Calculated properties

Task: estimate the ωB97X-D3(BJ) result for the reactant complex of the gas-phase reaction Ru(C2H5)Cp(CO)2 + SiCl(OSiH3)3 → Ru(C2H5)Cl(CO)2 + Si(OSiH3)3(cyclo[CHCHCHCHCH]) (singlet; second reactant: a molecular model of a chloride; surface modeled: silica).
Answer: interatomic distance R(Ru-C) for the bond cleaved during the reaction 2.25 Å, Mayer bond order of the Ru–C bond broken in the reaction 1.84, interatomic distance R(Si-Cl) for the bond cleaved during the reaction 2.04 Å, Mayer bond order of the Si–Cl bond broken in the reaction 1.17, Ru–Cl separation for the bond created by the reaction 4.48 Å and Ru-Cl MBO (bond formed on reaction) 0.00

Q: What does r2SCAN meta-GGA give for the W_{Hf}–H_{i} center in monoclinic hafnium oxide [P21/c] (net magnetization 2 μB (q = +1), 1 μB (q = 0), metastable geometry for q = +1) (remark: the spin is unsure; a lower electronic state was found; the carrier changes its orbital on the way; one vibration describes it poorly; the host also self-traps holes; from an extrapolated curve; such barriers missed their lab check, and real ones can be far lower)?
A: The Marcus barrier for valence-band hole capture by the 0 charge state is 0.01 eV.